DFT results

crystal; space group; theory; remark; result
Ag1 N1 Pd1 Sr2; No. 123; PBEsol; -; phonon-limited resistivity at 300 K 22.0 μΩ cm
Ge4 S2 Se3 Sn1; No. 160; r2SCAN; doubtful: it relaxed to a cell whose proportions differ from the given one's by over 8%; lowest optical phonon at the zone centre (negative if imaginary) 35.56 cm⁻¹
Nb1 Pt1 Si1; No. 129; r2SCAN; -; formation energy -0.69 eV per atom
Hg4 Mg1 Se1 Te4; No. 44; B3PW91; -; calculated band gap 0.53 eV